{"formula": "bare β-Ga2O3(010)", "case": "surface O atom (bonded to Ga, and to C of the adsorbate; 0.4 Å above the adsorbate-free surface's top heavy atom) beside intact adsorbed hexafluoroacetylacetone (enol), coverage 0.73 per nm²", "xc": "r²SCAN+rVV10", "remark": "the surface is metastable, as it has a lower form; at best metastable, as a reacted form is lower; a bond of the surface opens", "bond length O-Ga [Å]": 1.86, "bond length O-C (to the adsorbate) [Å]": 1.38}